Calculated properties

When Cu3KRb2P2 (R-3m) is calculated with r²SCAN, the elastic modulus C33 is 51.97 GPa, the elastic modulus C44 is 11.44 GPa, the Poisson's ratio ν_H in the Hill approximation is 0.354, the longitudinal acoustic velocity (polycrystalline average) is 3.213 km s⁻¹, the polycrystalline transverse sound velocity is 1.528 km s⁻¹ and the Debye temperature from elastic constants is 174.6 K.